First-principles data

an intermediate of the gas-phase ligand exchange Ti(CH3)Cl3 + AlI3 → Ti(CH3)Cl2I + AlClI2, singlet, with both the old and the new bonds by ωB97M-V//ωB97X-D3(BJ) (remark: not checked against measurements) => enthalpy at 298 K relative to the separated reactants -57.6 kJ/mol
reactant complex (RC) of the protolysis Sn(CH₃)₃(OH)(g) + H₂O(g) → Sn(CH₃)₂(OH)₂(g) + CH₄(g), spin-zero state by ωB97M-V//ωB97X-D3(BJ) (remark: not checked against measurements) => enthalpy at 298 K relative to the separated reactants -30.0 kJ/mol
reactant-side complex (gas-phase ligand exchange, TaHBr₄ + AlH₃ → TaH₂Br₃ + AlH₂Br), spin-zero state by r2SCAN-D4//ωB97X-D3(BJ) (remark: not checked against measurements) => enthalpy at 298 K relative to the separated reactants -126.2 kJ/mol
product complex for the gas-phase silylation reaction SnCl₂ + SiHCl₃ → Sn(SiCl₃)Cl + HCl, spin-zero state by r2SCAN-D4//ωB97X-D3(BJ) (remark: not checked against measurements) => enthalpy at 298 K relative to the separated reactants 85.6 kJ/mol
product complex of the gas-phase protolysis Ru(acac)2(CO)2 + HI → Ru(acac)I(CO)2 + Hacac, singlet; Hacac: acetylacetone (enol), acac: acetylacetonate by ωB97M-V//ωB97X-D3(BJ) (remark: not checked against measurements) => enthalpy at 298 K relative to the separated reactants -76.6 kJ/mol
intermediate species in the vapor-phase ligand exchange of WBr₅ with AlCl₃ producing WBr₄Cl and AlBrCl₂, doublet, old and new bonds both present by ωB97M-V//ωB97X-D3(BJ) (remark: not checked against measurements; strong spin-orbit coupling is left out) => enthalpy at 298 K relative to the separated reactants -100.7 kJ/mol
reactant-side complex (gas-phase ligand exchange, WH₂F₄ + BH₃ → WH₃F₃ + BH₂F), spin-zero state by PW6B95-D3(BJ)//ωB97X-D3(BJ) (remark: not checked against measurements) => enthalpy at 298 K relative to the separated reactants -111.1 kJ/mol
the reactant complex of the gas-phase ligand exchange PtHF5 + BH3 → PtH2F4 + BH2F, triplet by ωB97M-V//ωB97X-D3(BJ) (remark: not checked against measurements; a species has a lower, rearranged form; strong spin-orbit coupling is left out) => enthalpy at 298 K relative to the separated reactants -323.4 kJ/mol
ScCl₃·CH₃C(O)OH adduct preceding gas-phase protolysis to Sc(CH₃C(O)O)Cl₂ and HCl, spin-zero state by PBE0-D3(BJ)//ωB97X-D3(BJ) (remark: not checked against measurements) => enthalpy at 298 K relative to the separated reactants -165.6 kJ/mol
reactant complex of the gas-phase ligand exchange Sc(N(CH3)2)3 + SiH2Cl2 → Sc(N(CH3)2)2Cl + SiH2ClN(CH3)2, spin-zero state by r2SCAN-D4//ωB97X-D3(BJ) (remark: not checked against measurements) => enthalpy at 298 K relative to the separated reactants -75.7 kJ/mol
reactant complex of the gas-phase insertion MoHCp(CO)3 + SiF2 → Mo(SiHF2)Cp(CO)3, spin-zero state by PW6B95-D3(BJ)//ωB97X-D3(BJ) (remark: not checked against measurements) => enthalpy at 298 K relative to the separated reactants -31.7 kJ/mol
reactant complex (RC) of the protolysis WO(NH₂)₃F(g) + NH₃(g) → WO(NH₂)₄(g) + HF(g), spin-zero state by r2SCAN-D4//ωB97X-D3(BJ) (remark: not checked against measurements) => enthalpy at 298 K relative to the separated reactants -27.4 kJ/mol
reactant complex of the gas-phase silylation Cu(acac)2 + SiHCl3 → Cu(SiCl3)(acac) + Hacac, doublet; Hacac: acetylacetone (enol), acac: acetylacetonate by r2SCAN-D4//ωB97X-D3(BJ) (remark: not checked against measurements) => enthalpy at 298 K relative to the separated reactants -25.2 kJ/mol
reactant complex (RC) of the protolysis ReCl₅(g) + HCOOH(g) → Re(HCOO)Cl₄(g) + HCl(g), spin triplet by ωB97M-V//ωB97X-D3(BJ) (ωB97X-V for some structures) (remark: not checked against measurements; strong spin-orbit coupling is left out) => enthalpy at 298 K relative to the separated reactants -74.9 kJ/mol
reactant complex of the gas-phase protolysis Hf(N(CH₃)₂)4 + CH₃OH → Hf(N(CH₃)₂)3(CH₃O) + HN(CH₃)₂, spin-zero state by r2SCAN-D4//ωB97X-D3(BJ) (remark: not checked against measurements) => enthalpy at 298 K relative to the separated reactants -44.3 kJ/mol
reactant complex of the gas-phase ligand exchange TiH(N(CH3)2)2Cl + SiH4 → TiH2(N(CH3)2)2 + SiH3Cl, spin-zero state by PBE0-D3(BJ)//ωB97X-D3(BJ) (remark: not checked against measurements) => enthalpy at 298 K relative to the separated reactants -6.9 kJ/mol